Computed values

Compound & Space group & Functional & Direct-transition absorption coefficient α(589 nm) [per μm] & Ideal solar cell efficiency for a 0.5 μm thick absorber with direct absorption only [%] \\
\hline
Tl$_{2}$CuRhBr$_{6}$ & Fm$\bar{3}$m & r2SCAN+rVV10 shifted to the HSE06 gap & 9.1 & 13.2 \\
pyrite-type CdSe2 & Pa-3 & r2SCAN+rVV10 shifted to the HSE06 gap & 14 & 23.0 \\
(NH$_{4}$)$_{2}$SeBr$_{6}$ & Fm$\bar{3}$m & r2SCAN+rVV10 shifted to the HSE06 gap & 0.00 & 9.0 \\
cubic perovskite barium hafnium sulfide & - & r2SCAN+rVV10 shifted to the HSE06 gap & 5.0 & 17.7 \\
strontium chromite & P4/mbm & r2SCAN+U shifted to the HSE06 gap & 0.00 & 14.9 \\
Ca$_{6}$Pb$_{2}$NH & Fm$\bar{3}$m & r2SCAN shifted to the HSE06 gap & 34 & 31.7 \\
KTaBr$_{6}$ & F$\bar{4}$3m & r2SCAN+rVV10 shifted to the HSE06 gap & 0.00 & 6.5 \\
Na$_{10}$EuSn$_{12}$ & I$\bar{4}$3m & r2SCAN shifted to the HSE06 gap & 25 & 29.4 \\
LiTaRuSi & F-43m & r2SCAN shifted to the HSE06 gap & 0.00 & 7.1 \\
NaAg$_{3}$HfSe$_{4}$ & P$\bar{4}$3m & r2SCAN+rVV10 shifted to the HSE06 gap & 0.00 & 7.4 \\
LiGdAuIn & F$\bar{4}$3m & r2SCAN shifted to the HSE06 gap & 73 & 1.1 \\
In3AlSb4 & P-43m & r2SCAN+rVV10 shifted to the HSE06 gap & 20 & 25.2 \\